DFT results

Ga3Fe14Ho2C2 [No. 12] / PBE / lattice parameter a: 9.725 Å / unit cell dimension b: 8.528 Å / unit cell dimension c: 6.511 Å / conventional unit cell angle β: 98.80 °
NiCo4Fe5 [No. 123] / PBE (remark: doubtful) / electronic DOS in a window of about ±0.2 eV centered on the Fermi energy: 0.948 states/eV per atom